Computed values

monoclinic NiZnS4 (P21/c, #14); DFT (r2SCAN); formation enthalpy: -0.40 eV per atom
rhombohedral In2SeS (R3m, #160), two-dimensional (2D) nanosheet, 1 layer; PBE0@PBE (remark: doubtful); IP: 7.16 eV
trigonal TaMoSSe3 (P3m1, #156), neutral Se-on-S antisite (Se_S), 24-atom cell, from the pure elements; PET-OMAD-S (machine-learned potential) (remark: doubtful: it includes the strain energy of another functional's geometry); E_form: 0.53 eV
hexagonal InAlO3 (P63/mmc, #194), N on the O site (N_O) (4-fold site), 1 in 18; SevenNet-l3i5 (machine-learned potential); energy of substitution: 4.68 eV
rhombohedral Cr3FeO6 (R3, #146); DFT (PBE); max. atomic spin moment ms: 3.796 Bohr magnetons
trigonal TiSSe (P-3m1, #164), neutral missing Se atom (v_Se), 24-atom cell, from the pure elements; DFT-LDA (remark: doubtful: it includes the strain energy of another functional's geometry); E_form: 2.96 eV
Ru, thin (001)-oriented layer, about 10 Å thick, with Cu for the outermost Ru; DFT (PBE); calculated band gap: 0.00 eV
monoclinic Ga4Al4P3As5 (Pm, #6), Ge on the P site (Ge_P) (next to 2 Al and 2 Ga), 1 in 6; DFT (r2SCAN) (remark: doubtful: it includes the strain energy of another functional's geometry); energy of substitution: 1.95 eV
trigonal CoPdNi (P3m1, #156); DFT (PBEsol); density of states within about 0.4 eV of the Fermi energy: 1.182 states/eV per atom; spin polarisation near the Fermi level: -66.63 %; max. atomic spin moment ms: 1.864 Bohr magnetons
tetragonal Mg2SO (P4/mmm, #123), F on the S site (F_S), under +0.5% of biaxial strain in the (001) plane, 1 in 8; DFT (PBEsol); cell length a: 3.418 Å; c lattice constant: 4.722 Å; average distance from the dopant site to its 6 nearest neighbors: 2.322 Å; ΔV/V (per-atom volumes): -0.464 %
orthorhombic Pt3NiSi4 (Pmc21, #26); revPBE (remark: doubtful: it includes the strain energy of another functional's geometry); formation enthalpy: -0.60 eV per atom
defect chalcopyrite HgGa2S4 (I-4), Cd substituting for Hg, 1 in 5; DFT (r2SCAN); cell length a: 5.586 Å; c lattice constant: 10.25 Å; average distance from the dopant site to its 4 nearest neighbors: 2.545 Å; ΔV/V (per-atom volumes): -0.042 %